| crystal | symmetry | case | functional | E$_{surf}$ [J/m²] |
|---|---|---|---|---|
| Tl2In2Se3 | P21/c | (11-2) surface | r2SCAN+rVV10 | 0.50 |
| PtAlSi | F-43m | (111) surface | r2SCAN meta-GGA | 1.28 |